Within DFT-r2SCAN, Pb4S3Se2Zn (I4mm) is found to have an average electron effective mass of 0.24 m0.
Within WC, Ba2F6Sn (Immm) is found to have an average electron effective mass of 0.98 m0.
IrNbPb (F-43m) was studied in TASK, where its average electron effective mass equals 0.27 m0.
Within DFT (LDA), Pb4SSr2Te5 (C2/m) is found to have an average electron effective mass of 0.17 m0.